* rock-salt BaTe (Fm-3m), temperature: 300: r2SCAN meta-GGA lattice thermal conductivity in its best direction at 300 K by the Boltzmann equation in r2SCAN 8.32 W/(m K), mean lattice thermal conductivity with one isotope of each element at 300 K by the Boltzmann equation in r2SCAN 8.54 W/(m K), share of the heat-carrying phonons' scattering that is by four-phonon collisions at 300 K by the Boltzmann equation in r2SCAN 22.0 %, free path beyond which half of the heat is carried at 300 K by the Boltzmann equation in r2SCAN 37.6 nm, lattice thermal conductivity along a at 300 K by the Boltzmann equation in r2SCAN 8.32 W/(m K), lattice thermal conductivity along b at 300 K by the Boltzmann equation in r2SCAN 8.32 W/(m K)
* ZrTaC2 (R-3m): r2SCAN meta-GGA phonon-limited resistivity at 300 K along the best direction 15.88 μΩ cm
* AcBN₂ (No. 2): r2SCAN meta-GGA shear modulus 56 GPa, Young's modulus 146 GPa
* MgCdZn2S4 (I-4): r2SCAN meta-GGA volume 21.7 Å³/atom
* LiNd2S3 (Immm), (114) surface: r2SCAN meta-GGA work function 2.61 eV
* Sc₅Ni₂Sb (No. 140): r2SCAN meta-GGA energy of formation -0.57 eV/atom
* Y₂MnFeO₆ (No. 14): r2SCAN meta-GGA energy of formation -2.91 eV/atom
* Ta₂CrB₂ (No. 127): r2SCAN meta-GGA energy of formation -0.73 eV/atom
* perovskite calcium titanium trioxide (No. 62): r2SCAN+rVV10 change of the mean refractive index with pressure -1.23 10⁻³ per GPa, largest stress-optic coefficient 4.70 per TPa, largest acousto-optic figure of merit for longitudinal sound 0.57 10⁻¹⁵ s³/kg, largest Brillouin figure n⁷p²/ρv 48.5 10⁻⁹ m² s/kg
* Li₂MgGeTe₄ (No. 82): HSE06 hybrid DFT electronic permittivity 5.80, lowest optical vibration at Γ 46 cm⁻¹, highest vibration at Γ, with the longitudinal shift 340 cm⁻¹
* sulvanite-type copper tantalum telluride: r2SCAN meta-GGA bulk modulus 34 GPa
* Ga₅GeAs₃Te (No. 1), (031̄) facet: r2SCAN+rVV10 surface energy 0.81 J/m2